First-principles data

formula; space group; system; theory; remark; result
Zr2AgIn; P4/mmm; (110) surface, 8.8 Å film; r2SCAN; -; surface energy 1.49 J/m^2
KAsSeO6; P312; (11-20) surface, 9.7 Å film; r2SCAN; -; E_vac − E_CBM 4.90 eV
ZnSiN2 (zinc silicon nitride); R3m; neutral Si antisite on the Zn site (Si_Zn), 28-atom cell, from the pure elements; PBEsol+D3(BJ); doubtful: it includes the strain energy of another functional's geometry; formation enthalpy -1.09 eV
anti-ThCr2Si2-type BiLa2O2; -; Be substituting for Bi (Be_Bi), 1 in 5; HSE06; -; substitutional energy 3.09 eV
PbGe2Br6; R-3m; neutral interstitial Ge (Ge_i), 36-atom cell; evGW0@PBEsol; doubtful; theoretical widest band gap in the vicinity of the Fermi level 1.572 eV
Sn3InSe4; P4/mmm; (110) surface, 14.8 Å film; BEEF-vdW; doubtful: it includes the strain energy of another functional's geometry; surface energy 0.25 J/m^2
ZnCaO2; Pnma; -; r²SCAN+D3(BJ)-ATM; -; "theoretical widest band gap in the vicinity of the Fermi level 2.681 eV; theoretical HOMO-LUMO energy gap ΔEHL 2.681 eV"
AlGa5N2P4; Cm; neutral P antisite on the Ga site (P_Ga) (site 1 of 5), 36-atom cell; HSE06; doubtful: the cell's symmetry or starting geometry may have kept it from a lower structure; "theoretical widest band gap in the vicinity of the Fermi level 1.050 eV; theoretical HOMO-LUMO energy gap ΔEHL 0.000 eV"